{"compound": "Hf2O", "system": "(001)-oriented slab, about 8 Å thick, with Zr for the outermost Hf", "method": "HSE06", "work function φ [eV]": 3.2}
{"compound": "LaZnAl", "space_group": "C2/m", "method": "r2SCAN", "elastic-constant Debye temperature TD [K]": 315.0}